With HISS, we obtain for O interstitial near the amorphous La₂O₃/amorphous SiO₂ interface (depth of 1.8 Å in amorphous La₂O₃ from interface 1, 4 La neighbor(s) in charge state +2, 4 La neighbor(s) in charge state -2) (remark: one site in one model; a metastable level in HSE06; includes a wider rearrangement of the stack; the defect moves or rebonds away from this site; not converged with the cell's size; the same calculation in HSE06 missed its lab check) a (0/-1) charge transition level above the a-La₂O₃ VBM of 3.00 eV and a (-1/-2) charge transition level above the a-La₂O₃ VBM of 1.54 eV.